Calculated properties

RbP2N3S [C2/m] by r2SCAN+rVV10 → calculated min. direct gap 4.33 eV
LaSbTe [Pnma] by DFT (r2SCAN) → formation energy -1.46 eV per atom
Li4CoRuO6 [C2] by r2SCAN+U → formation energy -1.81 eV per atom
ScPt2Si [Pnma] by DFT (r2SCAN) → crystallographic density D_x 12.00 g/cc, decomposition energy (negative if stable) 15 meV/atom, cohesive energy per atom 6.21 eV per atom, DOS at the Fermi level 0.34 per eV per atom
Li2CaMgC4N2 [Cm] by DFT (r2SCAN) → formation energy -0.41 eV per atom
NaFePt2O6 [P21/m] by r2SCAN+U → calculated band gap E_g 1.14 eV
diamond-cubic germanium by DFT-PBE → crystallographic density D_x 5.05 g/cc, decomposition energy (negative if stable) 0 meV/atom, cohesive energy per atom 3.73 eV per atom, DOS at the Fermi level 0.02 per eV per atom [measured: density 5.32 g/cm³ (fcc, 293 K), cohesive energy 376.6 kJ/mol (enthalpy of atomization)]
UTa4N5 [R-3m] by DFT (r2SCAN) → crystallographic density D_x 15.20 g/cc, decomposition energy (negative if stable) 83 meV/atom, cohesive energy per atom 7.45 eV per atom, DOS at the Fermi level 0.36 per eV per atom
YCo4As3 [P4/mmm] by DFT-PBE → total magnetic moment per atom 0.07 μB per atom
Zr2Te3I [P2/m] by r2SCAN+rVV10 → formation energy -1.04 eV per atom
K3Mn2Si2O8 [P2] by DFT-PBE → largest atomic magnetic moment 3.86 μB, saturation magnetisation μ_0M_s 0.00 T, ferromagnetic stabilization energy relative to the lowest competing magnetic order -7 meV per magnetic atom
NbMoSe4 [Pm] by r2SCAN+rVV10 → average volume per atom 21.3 Å3/atom
SrEuZr2O6 [Imm2] by DFT (r2SCAN) → crystallographic density D_x 6.21 g/cc, decomposition energy (negative if stable) 8 meV/atom, cohesive energy per atom 6.81 eV per atom
SbIBr2Cl8 [P-1] by r2SCAN+D4 → average volume per atom 30.2 Å3/atom
Mg7Ag [P-6m2] by DFT (r2SCAN) → formation energy -0.04 eV per atom
CuNI [P-3m1] by r2SCAN+D3 → total magnetic moment per atom 0.00 μB per atom